Simulation summary

r2SCAN+rVV10 run on Co(acac)2 adsorbed on bare Cu(111), molecularly adsorbed at 0.67 per nm² finished: shortest interfacial Co-Cu bond, adsorbate Co to substrate Cu = 2.67 Å, largest change in cobalt-oxygen bond length on adsorption = -0.047 Å, maximum adsorption-induced C–C bond length change = 0.011 Å